Crystal & Symmetry & Case & Theory & Remark & Result \\
\hline
tetragonal BaTiO$_3$ & P4mm & Ni$_{\mathrm{i}}$, μ$_i$ = μ$_i$(pure element) for every species & HSE06 hybrid DFT & the perfect host is probably unstable at 0 K; a lower state may be missing; a hybrid suits this metal reservoir poorly; not checked against measurements & energy of defect formation with the Fermi level at the gap centre 0.42 eV \\
ordered Ga$_{0.875}$Al$_{0.125}$As & F$\bar{4}$3m & Cu$_{\mathrm{Al}}$, atomically ordered alloy, each species in equilibrium with its pure elemental phase & rev-vdW-DF2 with HSE06 band edges & not checked against measurements & energy of defect formation with the Fermi level at the gap centre 1.74 eV; most stable charge state with the Fermi level at midgap -2 e \\
3R-MoS$_2$ & - & Pb$_{\mathrm{Mo}}$, μ$_i$ = μ$_i$(pure element) for every species & HSE06 hybrid DFT & a hybrid suits this metal reservoir poorly; not checked against measurements & energy of defect formation with the Fermi level at the gap centre 6.77 eV; most stable charge state with the Fermi level at midgap -1 e; charge-state 0 formation energy (E$_F$ at the VB maximum) 7.15 eV; charge-state -1 formation energy (E$_F$ at the VB maximum) 7.42 eV; charge-state -2 formation energy (E$_F$ at the VB maximum) 8.14 eV \\
rhombohedral YOF & R-3m & K on Y's site, with the pure elements as reservoirs & r²SCAN with HSE06 band edges & not checked against measurements & energy of defect formation with the Fermi level at the gap centre 6.32 eV; most stable charge state with the Fermi level at midgap -2 e \\
ordered In$_{0.25}$Al$_{0.75}$P & P$\bar{4}$3m & Mo$_{\mathrm{i}}$, atomically ordered alloy, each species in equilibrium with its pure elemental phase & HSE06 hybrid DFT & a lower state may be missing; a hybrid suits this metal reservoir poorly; not checked against measurements & energy of defect formation with the Fermi level at the gap centre 2.96 eV; most stable charge state with the Fermi level at midgap 1 e; charge-state +3 formation energy (E$_F$ at the VB maximum) 1.08 eV; charge-state +2 formation energy (E$_F$ at the VB maximum) 1.13 eV; charge-state +1 formation energy (E$_F$ at the VB maximum) 1.76 eV; charge-state 0 formation energy (E$_F$ at the VB maximum) 3.03 eV \\
ordered In$_{0.25}$Al$_{0.75}$As & P$\bar{4}$3m & Ti$_{\mathrm{In}}$, atomically ordered alloy, each species in equilibrium with its pure elemental phase & rev-vdW-DF2 with HSE06 band edges & not checked against measurements & energy of defect formation with the Fermi level at the gap centre 0.40 eV; most stable charge state with the Fermi level at midgap 1 e \\
Bi$_3$SbTe$_6$ & R$\bar{3}$m & Ta$_{\mathrm{i}}$, atomically ordered alloy, each species in equilibrium with its pure elemental phase & r²SCAN+rVV10 with HSE06 band edges & a lower state may be missing; not checked against measurements & energy of defect formation with the Fermi level at the gap centre 1.63 eV; most stable charge state with the Fermi level at midgap 3 e \\
sphalerite ZnSe & - & Mn$_{\mathrm{i}}$, μ$_i$ = μ$_i$(pure element) for every species & r²SCAN with HSE06 band edges & a lower state may be missing; not checked against measurements & energy of defect formation with the Fermi level at the gap centre 1.03 eV; most stable charge state with the Fermi level at midgap 2 e \\